First-principles data

binary-encounter-Bethe (BEB) theory on Hartree-Fock orbitals with an ωB97M-V threshold predicts that gaseous CHF=CF (name: 1,2-difluorovinyl radical) (remark: not checked against measurements) has a total electron impact ionisation cross-section at 100 eV of 5.34 Å², a total electron impact ionisation cross-section at 200 eV of 4.77 Å², a total electron impact ionisation cross-section at 500 eV of 3.08 Å² and a total electron impact ionisation cross-section at 1000 eV of 1.94 Å².
binary-encounter-Bethe (BEB) theory on Hartree-Fock orbitals with an ωB97M-V threshold predicts that gaseous HfCl3(OCH2CF3) (name: trichloro(2,2,2-trifluoroethoxo)hafnium) (remark: not checked against measurements; Hartree-Fock's electronic state may differ from DFT's) has a total electron impact ionisation cross-section at 100 eV of 18.9 Å², a total electron impact ionisation cross-section at 200 eV of 15.9 Å², a total electron impact ionisation cross-section at 500 eV of 9.81 Å² and a total electron impact ionisation cross-section at 1000 eV of 6.07 Å².
binary-encounter-Bethe (BEB) theory on Hartree-Fock orbitals with an ωB97M-V threshold gives gaseous Si(OH)2(OEt)2 (name: diethoxydihydroxysilane) (remark: not checked against measurements) a total electron impact ionisation cross-section at 100 eV of 18.7 Å², a total electron impact ionisation cross-section at 200 eV of 15.6 Å², a total electron impact ionisation cross-section at 500 eV of 9.50 Å² and a total electron impact ionisation cross-section at 1000 eV of 5.84 Å².
binary-encounter-Bethe (BEB) theory on Hartree-Fock orbitals with an ωB97M-V threshold predicts that gaseous WO2Cl2 (name: dichlorodioxotungsten) (remark: not checked against measurements; Hartree-Fock's electronic state may differ from DFT's) has a total electron impact ionisation cross-section at 100 eV of 11.6 Å², a total electron impact ionisation cross-section at 200 eV of 9.58 Å², a total electron impact ionisation cross-section at 500 eV of 5.82 Å² and a total electron impact ionisation cross-section at 1000 eV of 3.58 Å².
binary-encounter-Bethe (BEB) theory on Hartree-Fock orbitals with an ωB97M-V threshold predicts that gaseous W(vinyl)Cl5 (name: pentachloro(vinyl)tungsten) (remark: not checked against measurements; Hartree-Fock's electronic state may differ from DFT's) has a total electron impact ionisation cross-section at 100 eV of 22.6 Å², a total electron impact ionisation cross-section at 200 eV of 17.7 Å², a total electron impact ionisation cross-section at 500 eV of 10.3 Å² and a total electron impact ionisation cross-section at 1000 eV of 6.22 Å².
binary-encounter-Bethe (BEB) theory on Hartree-Fock orbitals with an ωB97M-V threshold gives gaseous PH(CF3) (name: hydrido(trifluoromethyl)phosphorus) (remark: not checked against measurements) a total electron impact ionisation cross-section at 100 eV of 7.44 Å², a total electron impact ionisation cross-section at 200 eV of 6.49 Å², a total electron impact ionisation cross-section at 500 eV of 4.14 Å² and a total electron impact ionisation cross-section at 1000 eV of 2.60 Å².
binary-encounter-Bethe (BEB) theory on Hartree-Fock orbitals with an ωB97M-V threshold predicts that gaseous Ga(CH2SiMe3)Cl2 (name: dichloro(trimethylsilylmethyl)gallium) (remark: not checked against measurements) has a total electron impact ionisation cross-section at 100 eV of 21.9 Å², a total electron impact ionisation cross-section at 200 eV of 17.2 Å², a total electron impact ionisation cross-section at 500 eV of 10.2 Å² and a total electron impact ionisation cross-section at 1000 eV of 6.20 Å².
binary-encounter-Bethe (BEB) theory on Hartree-Fock orbitals with an ωB97M-V threshold predicts that gaseous Zn(SiCl3)Cl (name: chloro(trichlorosilyl)zinc) (remark: not checked against measurements) has a total electron impact ionisation cross-section at 100 eV of 16.4 Å², a total electron impact ionisation cross-section at 200 eV of 13.0 Å², a total electron impact ionisation cross-section at 500 eV of 7.72 Å² and a total electron impact ionisation cross-section at 1000 eV of 4.75 Å².
binary-encounter-Bethe (BEB) theory on Hartree-Fock orbitals with an ωB97M-V threshold gives gaseous ZnF(OH) (name: fluoro(hydroxo)zinc) (remark: not checked against measurements) a total electron impact ionisation cross-section at 100 eV of 5.40 Å², a total electron impact ionisation cross-section at 200 eV of 5.05 Å², a total electron impact ionisation cross-section at 500 eV of 3.50 Å² and a total electron impact ionisation cross-section at 1000 eV of 2.30 Å².
binary-encounter-Bethe (BEB) theory on Hartree-Fock orbitals with an ωB97M-V threshold predicts that gaseous CHCl2Br (name: bromodichloromethane) (remark: not checked against measurements) has a total electron impact ionisation cross-section at 100 eV of 11.4 Å², a total electron impact ionisation cross-section at 200 eV of 8.82 Å², a total electron impact ionisation cross-section at 500 eV of 5.05 Å² and a total electron impact ionisation cross-section at 1000 eV of 3.03 Å².
binary-encounter-Bethe (BEB) theory on Hartree-Fock orbitals with an ωB97M-V threshold gives gaseous BF3(py) (name: trifluoro(pyridine)boron) (remark: not checked against measurements) a total electron impact ionisation cross-section at 100 eV of 14.5 Å², a total electron impact ionisation cross-section at 200 eV of 12.6 Å², a total electron impact ionisation cross-section at 500 eV of 7.90 Å² and a total electron impact ionisation cross-section at 1000 eV of 4.94 Å².
binary-encounter-Bethe (BEB) theory on Hartree-Fock orbitals with an ωB97M-V threshold predicts that gaseous CH2=CF (name: 1-fluorovinyl radical) (remark: not checked against measurements; its ionization threshold is unsure) has a total electron impact ionisation cross-section at 100 eV of 4.95 Å², a total electron impact ionisation cross-section at 200 eV of 4.20 Å², a total electron impact ionisation cross-section at 500 eV of 2.60 Å² and a total electron impact ionisation cross-section at 1000 eV of 1.61 Å².
binary-encounter-Bethe (BEB) theory on Hartree-Fock orbitals with an ωB97M-V threshold gives gaseous HfH3Cl (name: chlorotrihydridohafnium) (remark: not checked against measurements; Hartree-Fock's electronic state may differ from DFT's) a total electron impact ionisation cross-section at 100 eV of 8.34 Å², a total electron impact ionisation cross-section at 200 eV of 6.39 Å², a total electron impact ionisation cross-section at 500 eV of 3.65 Å² and a total electron impact ionisation cross-section at 1000 eV of 2.19 Å².
binary-encounter-Bethe (BEB) theory on Hartree-Fock orbitals with an ωB97M-V threshold predicts that gaseous CoCl3 (name: cobalt trichloride) (remark: not checked against measurements; Hartree-Fock's electronic state may differ from DFT's) has a total electron impact ionisation cross-section at 100 eV of 10.9 Å², a total electron impact ionisation cross-section at 200 eV of 8.78 Å², a total electron impact ionisation cross-section at 500 eV of 5.27 Å² and a total electron impact ionisation cross-section at 1000 eV of 3.24 Å².
binary-encounter-Bethe (BEB) theory on Hartree-Fock orbitals with an ωB97M-V threshold gives gaseous AuCl(CO) (name: carbonylchlorogold) (remark: not checked against measurements; Hartree-Fock's electronic state may differ from DFT's) a total electron impact ionisation cross-section at 100 eV of 10.8 Å², a total electron impact ionisation cross-section at 200 eV of 8.92 Å², a total electron impact ionisation cross-section at 500 eV of 5.42 Å² and a total electron impact ionisation cross-section at 1000 eV of 3.34 Å².
binary-encounter-Bethe (BEB) theory on Hartree-Fock orbitals with an ωB97M-V threshold predicts that gaseous CuH(hfac) (name: (hexafluoroacetylacetonato)hydridocopper) (remark: not checked against measurements; Hartree-Fock's electronic state may differ from DFT's) has a total electron impact ionisation cross-section at 100 eV of 17.2 Å², a total electron impact ionisation cross-section at 200 eV of 16.0 Å², a total electron impact ionisation cross-section at 500 eV of 10.8 Å² and a total electron impact ionisation cross-section at 1000 eV of 6.93 Å².